CaAuAs (P6_3/mmc) by DFT (PBE) => volume 23 Å³/atom